Task: estimate the r2SCAN result for the (100) surface of Y3Ni2Si2 (space group Immm) (4.0 Å film).
Answer: average DOS within approximately ±0.2 eV of the Fermi level 1.025 states/eV per atom

Q: What does PET-OMat-S (machine-learned potential) give for Sn₃FeLa (space group #107)?
A: The B_0 is 67 GPa.

Q: What does HSE06 give for a neutral As monovacancy (next to 4 In) in Ga₃In₅As₈ (space group #156) (supercell size: 32 atoms, reference: pure elements) (remark: doubtful: it includes the strain energy of another functional's geometry)?
A: The defect formation enthalpy ΔH_f is 2.56 eV.

Task: estimate the r2SCAN result for Pt-site Zn in L12 Pt₃Cr (space group #221) (substitution level 1/24).
Answer: average DOS within approximately ±0.4 eV of the Fermi level 0.996 states/eV per atom, spin polarization ratio near the Fermi energy 53.16 %, total spin magnetic moment of the cell 23.52 μ_B and largest on-site spin moment 3.214 μ_B

Q: What does r2SCAN+rVV10 give for I-site S (site 2 of 3) in stannous iodide (space group #12) (substitution level 1/18) (remark: doubtful: the moment doesn't fit the electron count, so bands are partly filled on this k-mesh)?
A: The total spin magnetic moment of the cell is 0.717 μ_B and the largest on-site spin moment is 0.078 μ_B.

Q: What does r2SCAN+rVV10 give for the (010) surface plane of Al₂MgBa₂As₄ (space group #12) (6.1 Å thick film) (remark: doubtful: the cell's symmetry or starting geometry may have kept it from a lower structure)?
A: The surface energy per unit area is 1.04 J/m2.

Q: What does SCAN give for Sb substituting for Bi in LiBi (space group P4/mmm) (1 in 16) (remark: doubtful: it includes the strain energy of another functional's geometry)?
A: The substitution energy E_sub is 0.02 eV.

Task: estimate the HSE06 result for the (100) surface plane of Hf₃Si₂ (space group #127) (10.5 Å thick film) (remark: doubtful: it includes the strain energy of another functional's geometry).
Answer: surface energy per unit area 2.51 J/m2